First-principles data

| Formula | Symmetry | System | Method | Remark | Result | experiment |
|---|---|---|---|---|---|---|
| LiPd2Sn | Fm-3m | - | DFT (PBE) | - | density of states within about 0.4 eV of the Fermi level 0.412 states/eV per atom | - |
| ordered In0.5Ga0.5P0.5As0.5 | #160 | - | PET-OMAD-S (machine-learned potential) | - | volume 24.1 Å³/atom | - |
| Sb2Se3 | #62 | V_Sb^{0} center (5-fold site), antimony-rich, 40 atoms/cell | MACE-MPA-0+D3(BJ) (machine-learned potential) | - | formation energy 1.76 eV | - |
| rhombohedral perovskite LaAlO3 | - | N_O center, N doping level: 16.7% | DFT-LDA | - | net spin moment of the cell 1 μB; largest spin moment on one atom 0.527 μB | - |
| LiAuSn | #194 | Cd_Au center, Cd doping level: 25% | r²SCAN+rVV10 | - | density of states within about 0.4 eV of the Fermi level 0.289 states/eV per atom | - |
| B1 AlN(110) | - | film thickness 12.9 Å | DFT (r2SCAN) | - | ionization potential 4.75 eV | AlN (P63mc): ionisation energy = 9.5 eV (air-exposed epitaxial film, unchanged after sputter and anneal, synchrotron ARUPS) |
| ordered Sc0.25Ga0.5Al0.25N | #156 | Zr_Sc center, 1 out of 4 | DFT (PBE) | - | lattice constant a 3.273 Å; lattice constant c 10.60 Å; mean distance from the doped site to its 4 nearest neighbours 2.071 Å; change in volume per atom 0.850 % | - |
| GaAl5As2P4 | Cm | - | revPBE | - | density of states within about 0.4 eV of the Fermi level 0.216 states/eV per atom | - |
| ordered Hf0.5Ti0.5VO4 | #6 | - | PW91 | - | density of states within about 0.4 eV of the Fermi level 0.210 states/eV per atom; spin polarisation near the Fermi level 76.81 %; largest spin moment on one atom 0.988 μB | - |
| demicheleite-(I) (BiSI) | - | (010) surface, film thickness 8.3 Å | DFT-LDA | - | ionization potential 6.22 eV | BiSI (Pnma): ionisation energy = 6.1 eV (approximate, BiOI contamination on sample surface) |
| β-MoSi2(0001) | - | film thickness 10.9 Å | hybrid DFT (HSE06) | - | calculated band gap 0.00 eV | - |
| CaCdS2O8 | #38 | - | SevenNet-l3i5 (machine-learned potential) | - | formation energy -1.78 eV/atom | - |
| Ca6AuMg(100) | #12 | film thickness 5.9 Å | DFT (PBE) | - | surface energy 0.56 J/m2 | - |
| AuIn4 | Ccce | (110) surface, 8.6 Å film | DFT (PBEsol) | doubtful: it includes the strain energy of another functional's geometry | surface energy 0.67 J/m2 | - |
| TiMoAl6(010) | #12 | film thickness 5.7 Å | DFT (PBE) | - | density of states within about 0.2 eV of the Fermi level 0.649 states/eV per atom | - |
| CuAlTe2 | #166 | Cd_Cu center, 1 out of 7 | DFT (PBEsol) | - | lattice constant a 3.984 Å; lattice constant c 19.38 Å; mean distance from the doped site to its 6 nearest neighbours 2.911 Å; change in volume per atom 2.383 % | - |